Computed values

According to r²SCAN molecular dynamics, one impact of a neutral 50 eV Ar atom on fluorine-terminated silicon (100) in the 2×1 reconstruction (one F at each end of every dimer) (incident at 75° from the normal, on a line that passes 0.63 Å from F 1.5 Å above the top and 1.83 Å from F 1.5 Å above the top, slab at 0 K) (remark: one trajectory, not a mean) has a max. Ar depth relative to the highest host atom (positive below, negative above) of -2.50 Å, a projectile–F distance of closest approach of 1.41 Å, a projectile–Si distance of closest approach of 2.69 Å, a maximum E_recoil over all Si atoms of the slab of 9.49 eV and a maximum E_recoil over all F atoms of the slab of 20.49 eV.

According to r²SCAN molecular dynamics, one impact of a neutral 25 eV Ar atom on bare anatase TiO2(101) (incident along the normal, aimed at a point 0.1 Å from the highest Ti atom, on a line that passes 1.58 Å from O at the top and 0.10 Å from Ti 0.9 Å below the top, slab at 0 K) (remark: one trajectory, not a mean) has a max. Ar depth relative to the highest host atom (positive below, negative above) of -0.47 Å, a projectile–O distance of closest approach of 1.96 Å, a projectile–Ti distance of closest approach of 1.55 Å, a maximum E_recoil over all O atoms of the slab of 2.11 eV and a maximum E_recoil over all Ti atoms of the slab of 13.13 eV.

According to r²SCAN molecular dynamics, one impact of a neutral 15 eV Ar atom on (110) face of tungsten, initially clean, with 14.2 F per nm² added (incident along the normal, aimed at a point 0.1 Å from the middle of the widest gap between the top atoms, on a line that passes 1.92 Å from F 1.6 Å above the top and 1.74 Å from F 1.2 Å above the top, slab at 0 K) (remark: one trajectory, not a mean) has a max. Ar depth relative to the highest host atom (positive below, negative above) of -1.40 Å, a projectile–F distance of closest approach of 2.03 Å, a projectile–W distance of closest approach of 1.84 Å, a maximum E_recoil over all W atoms of the slab of 2.60 eV and a maximum E_recoil over all F atoms of the slab of 1.63 eV.

At the r²SCAN molecular dynamics level, one impact of a neutral 15 eV Ar atom on (111) face of copper, initially clean, with 9.1 Cl per nm² added (incident along the normal, aimed at a point 0.1 Å from the highest atom, which is Cl, on a line that passes 0.11 Å from Cl 1.6 Å above the top and 1.10 Å from Cu 0.4 Å below the top, slab at 0 K) (remark: one trajectory, not a mean) shows a max. Ar depth relative to the highest host atom (positive below, negative above) of -2.86 Å, a projectile–Cl distance of closest approach of 1.76 Å, a maximum E_recoil over all Cu atoms of the slab of 6.19 eV and a maximum E_recoil over all Cl atoms of the slab of 6.31 eV.